DFT results

Within LDA, ordered MoS0.6Se1.4 [Cm] is found to have a hole mass (harmonic mean over directions) of 0.849 m_e.
Within r2SCAN, vanadium-site Pb (Pb_V) in TaVO5 [Pnma] (1-in-4 replacement) is found to have a net spin moment of the cell of 1 μB and a largest spin moment on one atom of 0.678 μB.
MnGaGe [P4/nmm] was studied in HSE06, where its density of states within about 0.4 eV of the Fermi level equals 0.319 states/eV per atom, its spin polarisation near the Fermi level equals -27.15 % and its largest spin moment on one atom equals 3.428 μB. In experiments on it, the ordered moment is 1.66 μB (Cu2Sb type, for Mn, M(I) site).
The (010) facet of BiIn3Se6 [P2_1/m] (film thickness 8.3 Å) was studied in PBEsol, where its ionization potential equals 5.79 eV.
The (100) facet of V3Ru4Ni [I4/mmm] (film thickness 6.3 Å) was studied in SevenNet-l3i5 (machine-learned potential), where its surface energy equals 1.94 J/m².
Within r2SCAN, W-site Cd (Cd_W) in D019 WCo3 [P6_3/mmc] (1-in-6 replacement) is found to have a density of states within about 0.4 eV of the Fermi level of 0.765 states/eV per atom, a spin polarisation near the Fermi level of -36.41 %, a net spin moment of the cell of 9.871 μB and a largest spin moment on one atom of 0.831 μB.
Within r2SCAN, Sc-site Y (Y_Sc) (12-fold site) in Sc4CSe3 [Cmmm] (1-in-16 replacement) is found to have a density of states within about 0.4 eV of the Fermi level of 0.346 states/eV per atom.
Ti5V3C2N2 [Cm] was studied in PET-OMat-S (machine-learned potential), where its shear modulus (Hill average) equals 124.2 GPa, its Young's modulus (Hill average) equals 310.4 GPa, its Poisson's ratio (Hill average) equals 0.249, its longitudinal speed of sound in a polycrystal equals 8.546 km/s, its transverse speed of sound in a polycrystal equals 4.941 km/s and its elastic Debye temperature equals 711.7 K.
MgMnIn4S8 [R3m] was studied in HSE06 (remark: not the ground state), where its computed widest gap near the Fermi level equals 1.043 eV, its computed gap between filled and empty levels equals 1.043 eV and its largest spin moment on one atom equals 4.547 μB.
Within r2SCAN, the (100) facet of ordered InP0.5As0.5 [Pmn2_1] (film thickness 8.5 Å) is found to have a surface energy of 0.65 J/m².
Within SG4, the (11-20) surface of beta-SrCN2 [R-3m] (5.9 Å film) is found to have an electron affinity of 1.33 eV.
Within PBEsol, MgHfO3 [R-3] is found to have a shear modulus (Hill average) of 77.34 GPa, a Young's modulus (Hill average) of 198.9 GPa, an elastic constant C11 of 295.7 GPa, an elastic constant C12 of 135.5 GPa and an elastic constant C13 of 82.02 GPa.
Within r2SCAN, K-site Ba (Ba_K) (10-fold site) in K3PdH5 [P4/mbm] (1-in-12 replacement) is found to have a net spin moment of the cell of 1 μB and a largest spin moment on one atom of 0.074 μB.
O-site P (P_O) in BeO [P4_2/mnm] (1-in-16 replacement) was studied in mTASK, where its computed widest gap near the Fermi level equals 4.895 eV and its computed gap between filled and empty levels equals 1.729 eV. In experiments on undoped BeO (P63mc), the band gap is 10.6 eV.
Si8P7N [Cm] was studied in MS-B86bl (remark: doubtful: it includes the strain energy of another functional's geometry), where its formation energy equals -0.06 eV per atom.
Pd-site Mn (Mn_Pd) in HfPdCuIn [F-43m] (1-in-8 replacement) was studied in HISS, where its density of states within about 0.4 eV of the Fermi level equals 0.260 states/eV per atom, its spin polarisation near the Fermi level equals -12.47 %, its net spin moment of the cell equals 4.665 μB and its largest spin moment on one atom equals 4.373 μB.